Computed values

* MgZn4S3Te2 (Imm2), +2% uniaxial strain along [100], other dimensions held: GGA-PBEsol (remark: without LO-TO splitting) ω_max(Γ) 342 cm⁻¹